Computed values

formula, symmetry, case, functional, remark, result, experiment
Sn4SbAs2, I-42m, "(101) surface, 15.7 Å film", PBEsol, -, work function 4.30 eV, -
Au6NiPd (100) surface, I4/mmm, 4.0 Å thick layer, HSE06, -, calculated electronic band gap 0.00 eV, -
CaWO4, C2/c, "Re substituting for W, 1 in 4", r²SCAN+rVV10, doubtful: the result may have an error that comes from the set-up or the analysis, largest on-site spin moment 0.419 μB, -
HgCd2O3, R-3m, "substitutional Bi on the Cd site, on 1 of 8 sublattice sites", HSE06, -, calculated widest DOS gap near the Fermi level EF 1.301 eV; calculated E_LUMO − E_HOMO 0.000 eV, -
MgBaGe, P4/nmm, -, r²SCAN, -, "second-order elastic constant C33 51.98 GPa; second-order elastic constant C44 20.35 GPa; Poisson's ratio (Voigt–Reuss–Hill average) 0.214; speed of sound (longitudinal, polycrystalline) 3.903 km/s; S-wave velocity of the polycrystalline material 2.354 km/s; Debye temperature ΘD from the average sound velocity 252.9 K", -
AlCuPt2, P4/mmm, "substitutional Si on the Al site, on 1 of 8 sublattice sites", HISS, -, density of states within about 0.4 eV of the Fermi energy 0.171 states/eV per atom, -
InCuAu3 (001) surface, Pmmn, 15.6 Å thick layer, r²SCAN+SOC, -, surface energy σ 0.85 J m⁻², -
TaO2I, Cmcm, -, rev-vdW-DF2, -, cell volume per atom 19.2 Å^3/atom, -
SiGe, Pmmn, "substitutional Al on the Si site, on 1 of 16 sublattice sites", HSE06, -, calculated widest DOS gap near the Fermi level EF 0.599 eV; calculated E_LUMO − E_HOMO 0.000 eV, "Si0.5Ge0.5 (alloy, amorphous): optical gap 1.43 eV (film, hydrogenated a-Si,Ge:H, about 50 at.% Ge, magnetron sputtered, Tauc plot)"
H3GaNF3, C2, -, CAM-B3LYP, -, calculated widest DOS gap near the Fermi level EF 10.73 eV; calculated E_LUMO − E_HOMO 10.73 eV, -
antiferrodistortive TiSrO3, -, "substitutional Ir on the Ti site, on 1 of 8 sublattice sites", LDA, -, net magnetic moment of the simulation cell (spin only) 1.001 μB; largest on-site spin moment 0.537 μB, -
GaSnTlF6, P3, "substitutional Pb on the Sn site, on 1 of 6 sublattice sites", HSE06, doubtful: it includes the strain energy of another functional's geometry, substitution energy -0.47 eV, -
Ga5ZnY, P4/mmm, "neutral Ga vacancy (11-fold site), 28-atom host supercell, chemical potentials taken from the elemental phases", PBEsol, -, E_f 0.53 eV, -
Ti2C, Pnma, "(100) surface, 14.9 Å film", r²SCAN, -, work function 2.58 eV, -
Nb6Ti2Zr (110) surface, C2/m, 8.3 Å thick layer, HSE12s+SOC, -, calculated electronic band gap 0.00 eV, -
HgAgSI, Pmma, "substitutional Se on the I site (6-fold site), on 1 of 8 sublattice sites", PBEsol, -, net magnetic moment of the simulation cell (spin only) 0.997 μB; largest on-site spin moment 0.227 μB, -
Al5In2Sb7, I-4m2, -, r²SCAN, -, lattice parameter along the a axis 4.442 Å; lattice parameter c 43.98 Å, -
Ge3C (11-20) surface, R-3m, 9.1 Å thick layer, PBEsol, -, density of states within about 0.2 eV of the Fermi energy 0.335 states/eV per atom, -
Cd4LaGd3Pd8, Pm-3m, -, MACE-MPA-0 (machine-learned potential), -, B0 82 GPa, -
MnTiO4 (100) surface, I-4m2, 7.4 Å thick layer, BLYP, -, largest on-site spin moment 2.627 μB, -
Cs2Po5 (001) surface, C2/m, 15.9 Å thick layer, HSEsol, -, calculated min. direct gap 0.431 eV, -
SnMgSi2O6, C2/c, -, rev-vdW-DF2, -, calculated min. direct gap 3.328 eV, -
Ga4Zn2Y3, C2/m, "substitutional Ta on the Y site (site 2 of 2), on 1 of 9 sublattice sites", r²SCAN+SOC, -, density of states within about 0.4 eV of the Fermi energy 0.422 states/eV per atom, -
Zr4OsRu3Fe4Sn4, P-43m, -, PET-OMat-S (machine-learned potential), -, cell volume per atom 16.2 Å^3/atom, -
Zr3Se, I-4, -, HSE06, -, density of states within about 0.4 eV of the Fermi energy 0.581 states/eV per atom, -
Y2Ge2Bi, P4/mbm, "neutral Y-on-Bi antisite defect, 30-atom host supercell, chemical potentials taken from the elemental phases", TM, doubtful: it includes the strain energy of another functional's geometry, E_f -0.99 eV, -
AlCo7, Fm-3m, -, HSE06, "doubtful: the cells may be in different spin or electronic states, so their differences needn't come from the stated change", density of states within about 0.4 eV of the Fermi energy 0.360 states/eV per atom; spin polarization around the Fermi energy -33.74 %; largest on-site spin moment 1.718 μB, -
Pt2IBr2Cl3, Cc, -, PET-OMat-S+D3(BJ) (machine-learned potential), -, formation energy -0.56 eV atom⁻¹, -
Ga2Al2NP3, P3m1, "neutral N-on-Al antisite (next to 4 P), 32-atom cell, from the pure elements", LDA, doubtful: it includes the strain energy of another functional's geometry, E_f 3.73 eV, -
Ga2InBaGe (100) surface, C2, 4.8 Å thick layer, HISS+SOC, doubtful: it includes the strain energy of another functional's geometry, surface energy σ 0.56 J m⁻², -
Sn3CdTe4, Pm-3m, -, PBEsol, -, Debye temperature ΘD from the average sound velocity 212.7 K, -
PdTa2C, R-3m, "neutral Pd vacancy, 28-atom host supercell, chemical potentials taken from the elemental phases", r²SCAN+SOC, doubtful: it includes the strain energy of another functional's geometry, E_f 2.57 eV, -